1. Rb2IrO2F4 (C2/m), (110) surface, 10.3 Å film: hybrid DFT (HSE06) (remark: doubtful: the cells may be in different spin or electronic states, so their differences needn't come from the stated change) largest atomic spin magnetic moment 0.435 Bohr magnetons
2. β-RbCrCl3: PBEsol+SOC (remark: not the ground state) largest atomic spin magnetic moment 3.632 Bohr magnetons, maximum absolute m_orb over all atomic sites 0.039 Bohr magnetons
3. orthorhombic copper germanate: DFT-PBEsol (remark: not the ground state) largest atomic spin magnetic moment 0.682 Bohr magnetons
4. rubidium tetrachloromanganate(II) (I4/mmm, tetragonal): mTASK largest atomic spin magnetic moment 4.669 Bohr magnetons; vs experiment: ordered moment = 4.4 μB (tetragonal, for Mn, 4.2 K)
5. Ag2Cr2SnS6 (C2/m), (110) surface, 10.3 Å film: hybrid DFT (HSE06) largest atomic spin magnetic moment 3.058 Bohr magnetons
6. U2PdS4 (Fdd2): DFT (r2SCAN) largest atomic spin magnetic moment 2.059 Bohr magnetons
7. MgCoO3 (0001) (R-3, rhombohedral), 13.5 Å thin film: optPBE-vdW largest atomic spin magnetic moment 0.731 Bohr magnetons
8. 4H-silicon carbide (P63mc, hexagonal), Ag at the Si position (AgSi) (site 1 of 2), Ag doping level: 6.25%: PBEsol+D3(BJ) largest atomic spin magnetic moment 0.166 Bohr magnetons
9. KH2N (P21212, orthorhombic), neutral N self-interstitial (N_i), 32-atom simulation cell: hybrid DFT (HSE06) (remark: doubtful: the result may have an error that comes from the set-up or the analysis) largest atomic spin magnetic moment 0.170 Bohr magnetons
10. Mg6MnO8 (Fm-3m, cubic): r2SCAN+rVV10 largest atomic spin magnetic moment 2.844 Bohr magnetons
11. Rb2AgFeF6 (Fm-3m, cubic), Hg at the Ag position (HgAg), substitution level 1/4: DFT (r2SCAN) (remark: not the ground state) largest atomic spin magnetic moment 4.231 Bohr magnetons
12. GdAlO3 perovskite (Pnma), (100) surface, 8.0 Å film: HSE12s largest atomic spin magnetic moment 6.956 Bohr magnetons
13. AgMnSe2 (11-20) (R3m, rhombohedral), 5.5 Å thin film: hybrid DFT (HSE06) (remark: not the ground state) largest atomic spin magnetic moment 4.283 Bohr magnetons
14. LaBSiO5 (P31), neutral Cu interstitial, 24-atom cell: HISS (remark: doubtful: the result may have an error that comes from the set-up or the analysis) largest atomic spin magnetic moment 0.089 Bohr magnetons
15. monocalcium aluminate (P21/m, monoclinic), Nb at the Al position (NbAl) (site 2 of 2), substitution level 1/8: mBEEF (remark: doubtful: differences from other cells or methods may come from unequal k-meshes, smearings or other settings) largest atomic spin magnetic moment 1.372 Bohr magnetons
16. iridium tetrafluoride (100) (Fdd2, orthorhombic), 7.0 Å thin film: HISS largest atomic spin magnetic moment 1.690 Bohr magnetons